Computed values

1. InCoY₂ (#63): vdW-DF2 electronic density of states near the Fermi level (within about 0.4 eV) 0.832 states/eV per atom
2. Mn3Si (Fm-3m): optB88-vdW (remark: doubtful) electronic density of states near the Fermi level (within about 0.4 eV) 0.981 states/eV per atom, near-EF spin polarization 64.91 %, maximum local spin moment 2.188 μB [observed: ordered moment = 2 μB (Heusler type, for Mn, Mn I site, approximate)]
3. ZnPd₁₄Sc (#123), neutral palladium-site vacancy (site 4 of 5), 32 atoms/cell: r2SCAN+SOC electronic density of states near the Fermi level (within about 0.4 eV) 0.990 states/eV per atom
4. InZr₂S₄ (#10), neutral zirconium-site vacancy (site 1 of 2), 28 atoms/cell: vdW-DF-cx electronic density of states near the Fermi level (within about 0.4 eV) 0.058 states/eV per atom
5. Mo2Se3S (P-1): OFR2 electronic density of states near the Fermi level (within about 0.4 eV) 0.310 states/eV per atom
6. WNbC₂ (#44): DFT (PBEsol) electronic density of states near the Fermi level (within about 0.4 eV) 0.512 states/eV per atom, excess enthalpy over a mechanical mixture of P6̄m2 WC and P6̄m2 NbC 8.387 meV per atom
7. Al₆RuSi₂ (#157), neutral aluminum-on-silicon antisite defect, 27 atoms/cell: OFR2 electronic density of states near the Fermi level (within about 0.4 eV) 0.319 states/eV per atom
8. A15 IrTi₃: OFR2 electronic density of states near the Fermi level (within about 0.4 eV) 1.321 states/eV per atom
9. SnAl₃Ga₂Ba₅ (#187): DFT (PBEsol) electronic density of states near the Fermi level (within about 0.4 eV) 0.499 states/eV per atom
10. La2IrPd3Ga4 (P-4m2), neutral Pd-on-La antisite, 30-atom cell: r2SCAN meta-GGA electronic density of states near the Fermi level (within about 0.4 eV) 0.537 states/eV per atom
11. ordered TiPtS₀.₅Se₃.₅ (#156), neutral platinum-site vacancy (site 2 of 2), 36 atoms/cell: r2SCAN+D3(BJ) (remark: doubtful: the average over energy may be far from the value at the Fermi level itself, and can even change the other way) electronic density of states near the Fermi level (within about 0.4 eV) 0.345 states/eV per atom
12. AuPt (#129), neutral gold-on-platinum antisite defect, 36 atoms/cell: HSE06 hybrid DFT electronic density of states near the Fermi level (within about 0.4 eV) 0.500 states/eV per atom